At the DFT (r2SCAN) level, a (010) slab of AgMnO4 in P21/c, monoclinic (8.3 Å thick) shows a CBM depth below vacuum of 5.68 eV.
According to DFT (r2SCAN), a (010) slab of ZnSnO3 in Pnc2, orthorhombic (3.9 Å thick) has a surface energy σ of 1.39 J/m^2.
According to PBEsol+DMFT, CaMn2Bi2 in P21/m, monoclinic (remark: not the ground state) has a largest persistent d-electron local moment in the paramagnet of 3.890 Bohr magnetons and a maximum equal-time d-shell moment of 3.973 Bohr magnetons.
At the r2SCAN+SOC level, a neutral vanadium vacancy defect in TaV2W3 in P4/mmm, tetragonal (24-atom supercell, referenced to the pure elements) shows an E_f of 4.21 eV.
At the r2SCAN+rVV10 level, the (100) surface of Sr2In2O5 in C2/m (19.2 Å film) shows a surface energy σ of 0.84 J/m^2.
At the MACE-MPA-0 (machine-learned potential) level, Ti2MoAu in P4/mmm, tetragonal shows a lowest q = 0 optical phonon frequency ν_opt (minus sign if imaginary) of 107.9 cm^-1.
At the rVV10 level, Li at the Mo position in molybdenite (MoS2) in P63/mmc, hexagonal (1 out of 8) (remark: doubtful) shows a total magnetic moment per cell of 0.312 Bohr magnetons and a maximum site-projected spin moment of 0.062 Bohr magnetons.
According to DFT (r2SCAN), a neutral Ti-on-Au antisite in Ti3AuAl2 in P4/mmm, tetragonal (24-atom simulation cell) has a N(E) within ~0.4 eV of E_F of 0.955 states/eV per atom.
According to DFT-PBEsol, a neutral In vacancy defect (site 7 of 7) in In7AsSb6 in R3m, rhombohedral (42-atom simulation cell) has a N(E) within ~0.4 eV of E_F of 0.248 states/eV per atom.
At the DFT-PBEsol level, a (100) slab of Pd8SbTe2 in C2/m, monoclinic (21.4 Å thick) shows a N(E) within ~0.2 eV of E_F of 0.433 states/eV per atom.
At the SCAN level, a neutral K-on-Rb antisite in RbKLi2Se2 in P4mm (48-atom cell, from the pure elements) (remark: doubtful: it includes the strain energy of another functional's geometry) shows an E_f of -0.08 eV.
According to DFT-PBEsol, AlIn2N2P in Imm2, orthorhombic has a bulk modulus B_0 of 117 GPa.
At the DFT-PBEsol level, a neutral Zr-on-Ni antisite (4-fold site) in Zr4Ni7Ge6 in Im-3m, cubic (34-atom simulation cell) shows a N(E) within ~0.4 eV of E_F of 0.732 states/eV per atom.
At the SevenNet-l3i5 (machine-learned potential) level, RhNi3Si2 in Pmc21, orthorhombic (remark: without LO-TO splitting) shows a highest phonon wavenumber at q = 0 (without LO–TO splitting) of 414 cm^-1.
According to MS-PBEl, a neutral Ga vacancy defect in Mo6PtGa in Pm-3, cubic (32-atom simulation cell) has a N(E) within ~0.4 eV of E_F of 0.786 states/eV per atom.
At the DFT-PBEsol level, a (100) slab of NdRuAsO in P4/nmm, tetragonal (4.0 Å thick) shows a surface energy σ of 1.44 J/m^2.
At the PBEsol+SOC level, Np2Rh2In in P4/mbm shows a N(E) within ~0.2 eV of E_F of 2.225 states/eV per atom, a maximum site-projected spin moment of 2.794 Bohr magnetons and a largest magnitude of the atomic orbital moment μ_L of 2.661 Bohr magnetons.
At the PBE0 level, Pb at the Sb position in Cs3SbTe3 in R3m, rhombohedral (1 out of 4) (remark: doubtful) shows a theoretical largest energy gap near the Fermi level of 1.470 eV.
According to MS1, a (0001) slab of TaIr3 in R-3m, rhombohedral (4.5 Å thick) has a N(E) within ~0.2 eV of E_F of 1.210 states/eV per atom.
At the DFT (r2SCAN) level, ZrTaTiWC4 in Cm shows an average distance from Ti to its 6 nearest neighbors of 2.208 Å and an average distance from Ta to its 6 nearest neighbors of 2.216 Å.
According to DFT (r2SCAN), FeAsO4 in Pmn21, orthorhombic (remark: not the ground state) has a theoretical band gap of 1.35 eV.
According to rSCAN, a neutral Si vacancy defect in Ni4GeSi in P4mm, tetragonal (24-atom simulation cell) has a N(E) within ~0.4 eV of E_F of 0.543 states/eV per atom.
According to DFT-PBEsol, O at the B position (7-fold site) in FeB4 in P63/mmc, hexagonal (1 out of 32) (remark: doubtful) has a total magnetic moment per cell of 3.222 Bohr magnetons and a maximum site-projected spin moment of 0.494 Bohr magnetons.
At the HSE12 level, LaC8 in P6/mmm shows a theoretical band gap of 0.00 eV.